Simulation summary

KLa2TaO6 (R3), Mo substituting for Ta, 1 in 4 / r2SCAN+D3(BJ)-ATM / ΔE_sub 4.2 eV
Cd3HgSe4 (Pmc21), neutral Hg-on-Cd antisite (site 1 of 2), 32-atom cell / hybrid DFT (HSE06) / calculated widest gap in the density of states around EF 0.971 eV / calculated energy separation between the highest filled and lowest empty states 0.971 eV
Y₂ScAlO₆ (yttrium scandium aluminum oxide) (P2₁/c) / DFT (PBEsol) / calculated energy gap 4.5 eV
Ge1 Si2 Sn3 (Cm) / DFT (PBEsol) / calculated energy gap 0.0 eV
Cd2HgSSe2 (P3m1) / hybrid DFT (HSE06) / calculated energy gap 0.8 eV
TaMn₂Ge (tantalum manganese germanide) (Fm3̄m), (110) surface plane, t_film = 10.4 Å / r2SCAN+rVV10 / surface energy 1.9 J m-2
TiMn2Co6As6 (R-3) / SevenNet-l3i5 (machine-learned potential) / mean atomic volume 15 Å³/atom
Cs-Na-Bi compound CsNa₂Bi (P3̄m1), (101̄1) surface plane, t_film = 8.9 Å / r2SCAN+SOC / EA 2.3 eV